DFT results

With r2SCAN+rVV10, we obtain for neutral Vac_Te in K₁₂Hg₂AsTe₅ (R3̄m) a net moment change per monovacancy (ΔM_vac) of 0.00 μB.

With DFT-r2SCAN, we obtain for a neutral Te vacancy in Li2Sr2Mg2SiTe3 (Pm) a net moment change per monovacancy (ΔM_vac) of 0.00 μB.

With r2SCAN+rVV10, we obtain for neutral Vac_S in Pd₂ThS₄ (I4₁/a) a net moment change per monovacancy (ΔM_vac) of 0.00 μB.

Calculations on neutral Vac_La in LiLa₄Au₂As₈ (P1) with DFT-r2SCAN yield a net moment change per monovacancy (ΔM_vac) of 0.00 μB.

Calculations on neutral Vac_Se in Ra₃Ge₂Si₂Se (I4cm) with r2SCAN+rVV10 yield a net moment change per monovacancy (ΔM_vac) of 0.00 μB.

Calculations on neutral Vac_Al in Li₄GaAl₃O₈ (R3̄m) with DFT-r2SCAN yield a net moment change per monovacancy (ΔM_vac) of 3 μB.

With DFT-r2SCAN, we obtain for a neutral Tb vacancy in CeTbSe3 (R3c) (remark: 4f moments left out) a net moment change per monovacancy (ΔM_vac) of 0.18 μB.

Calculations on a neutral Te vacancy in NaSr3GaAs2Te2 (P21/c) with r2SCAN+rVV10 yield a net moment change per monovacancy (ΔM_vac) of 0.00 μB.